DFT results

- Cu2ZnGeTe4 [I-42m], P substituting for Ge, 1 in 4: vdW-DF-cx calculated energy gap between occupied and unoccupied states 0.000 eV